H-covered Si(110) surface, apart from the reacting sites, reaction PH3(g) → PH2* + H* (dissociative adsorption) at two bonded surface atoms (bare Si and bare Si), 1.25 nm² supercell
functional: HSE06-D3(BJ)//r2SCAN+rVV10 with a CCSD(T) cluster correction
remark: r2SCAN+rVV10 missed its lab check on barriers
activation barrier relative to the adsorbed state: 0.79 eV
transition-state energy relative to the separated reactants: -0.27 eV
activation energy of the reverse reaction: 2.18 eV

F/α-cristobalite SiO₂(101) at a coverage of 4.9 nm⁻², etch step (*O)2SiF2 + CH3F(g) → (*O)SiF3 + *OCH3 (CH3F breaking the Si-O back bond; once the site has reacted with 1 HF), cell area 1.63 nm²
functional: RPBE//r2SCAN+rVV10
remark: r2SCAN+rVV10 missed its lab check on barriers
activation barrier relative to the adsorbed reactants: 2.86 eV
transition-state energy relative to the separated reactants: 2.94 eV
reverse barrier height: 2.58 eV
overall energy barrier (largest rise from any state to a later one): 2.94 eV